Calculated properties

At the r²SCAN level, RbNa2BO3 [Pmmn] shows an energy of formation of -2.08 eV per atom.

At the r2SCANh level, CsLaTa2O7 [P4/mmm] shows an energy of formation of -3.23 eV per atom.

According to r2SCAN+rVV10, KAg2PS4 [I-42m] has an energy of formation of -0.59 eV per atom.

According to r²SCAN, CuMnSbSe4 [P222] has an energy of formation of -0.35 eV per atom.

According to r²SCAN, LaCoBeSi2 [I-4m2] has an energy of formation of -0.53 eV per atom.

According to r²SCAN, K4Cu2Sb3Te8 [R-3m] has an energy of formation of -0.56 eV per atom.

At the r2SCAN+rVV10 level, Cu(OH)F [Pc] shows an energy of formation of -1.31 eV per atom.

At the r2SCAN+U level, MgMnO2 [C2/c] shows an energy of formation of -2.49 eV per atom.

At the r²SCAN level, Au4In3Sn3 [P-6m2] shows an energy of formation of -0.21 eV per atom.

At the r²SCAN level, Pt9B [P-31m] shows an energy of formation of -0.06 eV per atom.

At the r2SCAN+U level, Cr4O3(AsO4)2 [P-1] shows an energy of formation of -1.89 eV per atom.

At the r²SCAN level, YNi2Al3 [Cmcm] shows an energy of formation of -0.64 eV per atom.

According to PBE, Cu4Mn3O8 [R-3m] has an energy of formation of -1.13 eV per atom.

According to r2SCAN+rVV10, Rb2AgRhCl6 [Fm-3m] has an energy of formation of -1.47 eV per atom.

According to r²SCAN, Fe4Co3Ge [Im-3m] has an energy of formation of -0.06 eV per atom.

According to r2SCAN+U+rVV10, Mn2Mo2O7F2 [Imm2] has an energy of formation of -2.12 eV per atom.

According to r²SCAN, LaEuAlO4 [I4mm] has an energy of formation of -3.44 eV per atom.

At the r²SCAN level, GGG (Gd3Ga5O12) shows an energy of formation of -2.77 eV per atom.

At the r²SCAN level, Ba3SrPa2O9 [P-3m1] shows an energy of formation of -3.46 eV per atom.

According to HSE06, CsLuCdTe3 [Cmcm] has an energy of formation of -1.23 eV per atom.

At the r²SCAN level, ZrCoAl2 [Cmcm] shows an energy of formation of -0.54 eV per atom.

According to r2SCAN+U, Na3NiF6 [P21/m] has an energy of formation of -2.58 eV per atom.

At the r²SCAN level, Lu2Hf4O11 [Cm] shows an energy of formation of -3.83 eV per atom.

At the r2SCAN+rVV10 level, BaP3 [P21/c] shows an energy of formation of -0.84 eV per atom.